First-principles data

formula	space group	case	method	remark	result
CdHgZn2S4	Pm	-	PBEsol	-	lattice constant a 6.822 Å; b-axis length 3.946 Å; lattice parameter c 6.914 Å; density 5.402 g/cm³; average nearest-neighbor distance 2.370 Å; β angle of the conventional unit cell 109.2 degrees
NaKCl2	R-3m	(11-20) surface plane, 10.6 Å film	PET-OMat-S (machine-learned potential)	-	γ_surf 0.25 J/m²
Cs2SnBr3Cl3	Fmm2	-	PET-OMat-S (machine-learned potential)	-	bulk modulus 8 GPa
In6PAs3Sb2	P3m1	Cd_In defect (site 1 of 6), 1 in 18	AM05	-	computed E_LUMO − E_HOMO 0.000 eV
ZnZr2	I4/mmm	-	PBE	-	near-Fermi-level density of states (DOS, window half-width ≈ 0.2 eV) 1.098 states/eV per atom; average band velocity magnitude at EF 3.171 10⁵ m/s
cubic ReO3	Pm-3m	N substituting for O, 1 in 24	PBE	doubtful	near-Fermi-level density of states (DOS, window half-width ≈ 0.4 eV) 0.217 states/eV per atom
2H-CuGaO2	P63/mmc	(11-20) surface, 7.4 Å film	PBEsol	-	γ_surf 1.09 J/m²
TiRuO4	Cmmm	-	SevenNet-0 (machine-learned potential)	-	formation energy from the elements -1.98 eV per atom
Ge3Si3N8	Pm	B_Si defect (site 1 of 3), 1 in 6	PBE	doubtful: it includes the strain energy of another functional's geometry	energy of substitution 2.63 eV
Hf2ZrW3N6	P3	-	PET-MAD-S 1.6 (machine-learned potential)	-	mean atomic volume 11.6 Å³/atom
BiSbSTe2	-	2D form	HSE06	-	electron affinity (EA) 4.37 eV
Zr2MoWO10	Cm	-	MACE-MPA-0 (machine-learned potential)	-	mean atomic volume 14.5 Å³/atom
Sn2GeSiO8	Cmm2	neutral V_Sn defect (site 1 of 2), 24-atom cell	PBEsol	-	net spin magnetization integrated over the cell 3.926 μB; maximum spin magnetic moment on a single atom 0.530 μB
elpasolite cesium lithium yttrium chloride	Fm-3m	Tl_Cs defect, 1 in 8	r2SCAN	-	energy of substitution 2.54 eV
3R-silver indium oxide	-	(11-20) surface plane, 6.6 Å film	PBEsol	-	average nearest-neighbor distance 2.058 Å; film thickness (nucleus to nucleus) 5.019 Å; min. internuclear distance 2.029 Å
TiGeSi	Fdd2	(010) surface plane, 10.7 Å film	PBE	doubtful: it includes the strain energy of another functional's geometry	γ_surf 1.67 J/m²